{"compound": "NiPt2W", "system": "(100) film, thickness ≈ 10 Å, indexed as {110} in the underlying tetragonal cell, Pd substituted for the outermost Ni", "method": "WC", "electronic DOS in a window of about ±0.2 eV centered on the Fermi energy [states/eV per atom]": 0.711}
{"compound": "YGeBi", "space_group": "Cmcm", "system": "(001) surface, 12.4 Å film", "method": "DFT-r2SCAN", "electronic DOS in a window of about ±0.2 eV centered on the Fermi energy [states/eV per atom]": 0.471}